Computed values

When gaseous MoCl2Br3⁻ (triplet, anion of: tribromodichloromolybdenum) is calculated with ωB97M-V//ωB97X-D3(BJ) (remark: the singlet is spin-contaminated, so the true gap is probably about twice this), the triplet-to-singlet electronic energy change is 0.36 eV.

We ran ωB97M-V//ωB97X-D3(BJ) on gaseous MoCp(CO)2⁺ (triplet, cation of: dicarbonyl(cyclopentadienyl)molybdenum) (remark: the singlet is spin-contaminated, so the true gap may differ much; a ground state's spin is unsure) and found that its triplet-to-singlet electronic energy change is 0.06 eV.

We ran PBE0-D3(BJ)//ωB97X-D3(BJ) on gaseous ZrBr⁺ (triplet, cation of: zirconium monobromide) (remark: the singlet is spin-contaminated, so the true gap is probably about twice this) and found that its triplet-to-singlet electronic energy change is 0.22 eV.

When gaseous Pt(OH)⁺ (triplet, cation of: hydroxoplatinum) is calculated with PBE0-D3(BJ)//ωB97X-D3(BJ) (remark: the singlet is spin-contaminated, so the true gap is probably about twice this), the triplet-to-singlet electronic energy change is 0.14 eV.

We ran r2SCAN-D4//ωB97X-D3(BJ) on gaseous IrO4⁻ (triplet, anion of: iridium tetroxide) (remark: the singlet is spin-contaminated, so the true gap is probably about twice this) and found that its triplet-to-singlet electronic energy change is 0.23 eV.

When gaseous MoMeCl2⁺ (triplet, cation of: dichloro(methyl)molybdenum) is calculated with B2GP-PLYP-D3(BJ)//ωB97X-D3(BJ) (remark: the singlet is spin-contaminated, so the true gap is probably about twice this), the triplet-to-singlet electronic energy change is 0.33 eV.

We ran ωB97M-V//ωB97X-D3(BJ) on gaseous Ta(NEtMe)2⁻ (triplet, anion of: bis(ethylmethylamido)tantalum) (remark: the singlet is spin-contaminated, so the true gap is probably about twice this; a ground state's spin is unsure) and found that its triplet-to-singlet electronic energy change is 0.32 eV.

When gaseous RuOF3⁺ (triplet, cation of: trifluorooxoruthenium) is calculated with ωB97M-V//ωB97X-D3(BJ) (remark: the singlet is spin-contaminated, so the true gap is probably about twice this), the triplet-to-singlet electronic energy change is 0.25 eV.